Calculated properties

MeOH adsorbed on Ge(111), with one Cl on each top Ge atom, adsorbed without dissociation, 0.80/nm² by HSE06-D3//r2SCAN+rVV10 (remark: not checked against measurements) -> adsorption energy (negative if bound) -0.19 eV
CoCp2 adsorbed on bare GaN(10-10), adsorbed without dissociation, 1.01/nm² by rev-vdW-DF2//r2SCAN+rVV10 (remark: not checked against measurements; partly dissociated, with a bond stretched by over 18%) -> adsorption energy (negative if bound) -1.30 eV
WCl5 adsorbed on fluorinated bixbyite Y2O3(111), with 3.1 bridging F per nm², coverage 0.52 per nm², intact by HSE06-D3//r2SCAN+rVV10 (remark: not checked against measurements) -> adsorption energy (negative if bound) -3.73 eV
CH3 adsorbed on Si-terminated C54-TiSi2(111) precovered with 3.9 (Cp) per nm², A = 1.82 nm² by r2SCAN+rVV10//rev-vdW-DF2 (remark: the same calculation in rev-vdW-DF2 missed its lab check on clean surfaces; the layer has a lower arrangement that the search missed) -> adsorption energy (negative if bound) -1.89 eV
SiCl4 on the Si-terminated PtSi(011) surface (axes b < a < c) with a precoverage of 17.7 Pt per nm², A = 1.58 nm² by r2SCAN+rVV10//rev-vdW-DF2 (remark: the same calculation in rev-vdW-DF2 missed its lab check on clean surfaces) -> adsorption energy (negative if bound) -0.83 eV
RuCp2 adsorbed on GaAs(100)-(2×2), ending in As dimers with one H each, adsorbed without dissociation, 0.78/nm² by RPBE-D3//r2SCAN+rVV10 (remark: not checked against measurements) -> adsorption energy (negative if bound) -0.65 eV
adsorbed HCOOH on a fluorinated monoclinic ZrO2 (-111) surface carrying 18.0 F atoms per nm², adsorbed without dissociation, 0.75/nm² by ωB97M-V//r2SCAN+rVV10 (remark: not checked against measurements; the surface is metastable, as it has a lower form; a bond of the surface opens) -> adsorption energy (negative if bound) -1.24 eV
adsorbed HCOOH on Rh(111) with preadsorbed PF3 at 3.0 per nm², A = 1.01 nm² by r2SCAN+rVV10//rev-vdW-DF2 (remark: the same calculation in rev-vdW-DF2 missed its lab check on clean surfaces; the slab's lower magnetic state isn't used) -> adsorption energy (negative if bound) -1.02 eV
MoF6 on Si-terminated tetragonal MoSi2(112) with 7.3 preadsorbed H atoms per nm², A = 1.24 nm² by rev-vdW-DF2 (remark: this method missed its lab check on clean surfaces; the layer rearranges into a higher form than its reference, and a lower one may exist; a ligand has nearly left the adsorbed molecule) -> adsorption energy (negative if bound) -2.05 eV, change in adsorption energy from the clean surface (positive if weaker) 0.42 eV
AsH3 bound to hydroxylated monoclinic HfO2(001), areal density of bridging OH 7.6/nm², adsorbed without dissociation, 0.95/nm² by RPBE-D3//r2SCAN+rVV10 (remark: not checked against measurements) -> adsorption energy (negative if bound) -0.35 eV
SrO-terminated tetragonal SrTiO3(001), hydroxylated with 3.3 two-Sr-bridging OH and 3.3 lattice OH per nm², with SiH2Cl2 adsorbed, adsorbed without dissociation, 0.83/nm² by ωB97M-V//r2SCAN+rVV10 (remark: not checked against measurements; partly dissociated, with a bond stretched by over 18%; the real surface's reconstruction is left out; the surface is metastable, as it has a lower form; at best metastable, as a reacted form is lower in r2SCAN+rVV10; a bond of the surface opens) -> adsorption energy (negative if bound) -2.65 eV
CO adsorbed on InP(100)-(2×2), ending in P dimers with one H each, coverage 0.72 per nm², intact by RPBE-D3//r2SCAN+rVV10 (remark: not checked against measurements; at best metastable, as a reacted form is lower in r2SCAN+rVV10; a bond of the surface opens) -> adsorption energy (negative if bound) -0.15 eV
SiF2I2 on Si-terminated ZrSi2(021) (cell axes c < a < b) by RPBE//rev-vdW-DF2 (remark: the same calculation in rev-vdW-DF2 missed its lab check; some starts fell apart, so it may be short-lived) -> adsorption energy (negative if bound) 0.26 eV, formation energy (against HF(g), SiH4(g), HI(g) and H2(g)) -3.11 eV
atomic I adsorbed on Si-terminated MnP-type RhSi(011) (axes b < a < c) precovered with 4.4 CH2CHCH2 per nm², A = 1.58 nm² by r2SCAN+rVV10//rev-vdW-DF2 (remark: the same calculation in rev-vdW-DF2 missed its lab check on clean surfaces) -> adsorption energy (negative if bound) -2.13 eV, change in adsorption energy from the clean surface (positive if weaker) 0.46 eV
Ir(acac)(CO)2 adsorbate on iridium (211) with an Al precoverage of 4.4 per nm², 1.82 nm² cell, acac: acetylacetonate by rev-vdW-DF2 (remark: this method missed its lab check on clean surfaces; an adsorbed state may be short-lived) -> adsorption energy (negative if bound) -3.88 eV, change in adsorption energy from the clean surface (positive if weaker) 0.48 eV
ZrCl4 on F-capped TiN(111), one full F layer on the next layer's N sites, adsorbed without dissociation, 1.08/nm² by r2SCAN+rVV10 (remark: not checked against measurements; an idealized termination; at best metastable, as a reacted form is lower in r2SCAN+rVV10) -> adsorption energy (negative if bound) -0.44 eV
trisilylamine adsorbed on clean Ni(111), adsorbed without dissociation, 1.20/nm² by r2SCAN+rVV10 (remark: this method missed its lab check; at best metastable, as a reacted form is lower in r2SCAN+rVV10) -> adsorption energy (negative if bound) -4.47 eV
SiMe2Cl2 adsorbed on Si(111), with one H on each top Si atom, coverage 0.87 per nm², intact by RPBE-D3//r2SCAN+rVV10 (remark: not checked against measurements) -> adsorption energy (negative if bound) -0.30 eV
HNMe2 adsorbed on fluorinated wurtzite ZnO(0001), with 5.6 bridging F per nm², coverage 0.92 per nm², intact by RPBE-D3//r2SCAN+rVV10 (remark: not checked against measurements; the slab has an unscreened polarization field; a bond of the surface opens) -> adsorption energy (negative if bound) -1.71 eV
CH3CH2OH adsorbed on Ru(0001) precovered with 2.9 tmm per nm², 1.02 nm² cell, tmm: trimethylenemethane by optB88-vdW//rev-vdW-DF2 (remark: the same calculation in rev-vdW-DF2 missed its lab check on clean surfaces) -> adsorption energy (negative if bound) -0.41 eV
C2H6 adsorbate on the (110) face of fluorinated rutile SnO2, 4.7 terminal F/nm² and 4.7 bridging F/nm², adsorbed without dissociation, 0.78/nm² by RPBE-D3//r2SCAN+rVV10 (remark: not checked against measurements; depends on the slab's thickness) -> adsorption energy (negative if bound) -0.19 eV
adsorbed CH3CH2OH on Mo(110) with preadsorbed (CH3)3CN at 2.9 per nm², A = 1.75 nm² by RPBE//rev-vdW-DF2 (remark: the same calculation in rev-vdW-DF2 missed its lab check on clean surfaces) -> adsorption energy (negative if bound) 0.56 eV
SiH2I2 on Co/Si-terminated CoSi(100) with 20.5 preadsorbed Co atoms/nm², A = 1.17 nm² by r2SCAN+rVV10//rev-vdW-DF2 (remark: the same calculation in rev-vdW-DF2 missed its lab check on clean surfaces; the energy of spin polarization is rev-vdW-DF2's; an adsorbed state may be short-lived; it may split as it lands; the slab's lower magnetic state isn't used) -> adsorption energy (negative if bound) -1.82 eV
RuCl4 adsorbed on Al-terminated RuAl(100) precovered with 4.7 C2H5 per nm², 1.07 nm² cell by r2SCAN+rVV10//rev-vdW-DF2 (remark: the same calculation in rev-vdW-DF2 missed its lab check on clean surfaces; the layer rearranges into a higher form than its reference, and a lower one may exist; may be bound too weakly, as this method favours another spin) -> adsorption energy (negative if bound) -4.55 eV, change in adsorption energy from the clean surface (positive if weaker) 2.50 eV
TiCpCl3 adsorbed on Al-terminated γ-TiAl(110) precovered with 6.6 H per nm², 1.37 nm² cell by RPBE//rev-vdW-DF2 (remark: the same calculation in rev-vdW-DF2 missed its lab check on clean surfaces; the layer rearranges into a lower form than its reference) -> adsorption energy (negative if bound) -0.66 eV
WOF4 on Si-terminated tetragonal WSi2(112) with 12.1 preadsorbed O atoms per nm², A = 1.24 nm² by rev-vdW-DF2 (remark: this method missed its lab check on clean surfaces; the surface itself rearranges; an adsorbed state may be short-lived; it may split as it lands; may include a further rebuilding of the surface) -> adsorption energy (negative if bound) -0.60 eV, change in adsorption energy from the clean surface (positive if weaker) -0.04 eV
SiCl2I2 on a NiSi(010) surface terminated by both Ni and Si atoms (indexed with b < a < c) by RPBE//rev-vdW-DF2 (remark: the same calculation in rev-vdW-DF2 missed its lab check) -> adsorption energy (negative if bound) 0.32 eV, formation energy (against HCl(g), SiH4(g), HI(g) and H2(g)) -2.17 eV
hexafluoroacetylacetone (enol) adsorbed on bare MgO(100), coverage 0.71 per nm², intact by HSE06-D3//r2SCAN+rVV10 (remark: not checked against measurements; at best metastable, as a reacted form is lower in r2SCAN+rVV10; a bond of the surface opens) -> adsorption energy (negative if bound) -1.50 eV
SiF3CH3* on Si/Ti-terminated Ti5Si3(0001) by optB88-vdW//rev-vdW-DF2 (remark: the same calculation in rev-vdW-DF2 missed its lab check; the program warned about an electronic state) -> adsorption energy (negative if bound) -1.40 eV, formation energy (against CH4(g), SiH4(g), HF(g) and H2(g)) -5.43 eV
AlI3* on Al/Ni-terminated NiAl(110) precovered with 7.5 Cl*/nm², A = 0.94 nm² by optB88-vdW//rev-vdW-DF2 (remark: the same calculation in rev-vdW-DF2 missed its lab check on clean surfaces; it may split as it lands) -> adsorption energy (negative if bound) -1.31 eV
CoCp2 adsorbed on α-cristobalite SiO2(101) with 4.9 F per nm², adsorbed without dissociation, 0.61/nm² by rev-vdW-DF2//r2SCAN+rVV10 (remark: not checked against measurements) -> adsorption energy (negative if bound) -0.37 eV
HCl adsorbed on Si-terminated Mo3Si(110) precovered with 8.9 C per nm², 1.35 nm² cell by rev-vdW-DF2 (remark: this method missed its lab check on clean surfaces; the surface itself rearranges; may include a further rebuilding of the surface) -> adsorption energy (negative if bound) -0.31 eV, change in adsorption energy from the clean surface (positive if weaker) -0.02 eV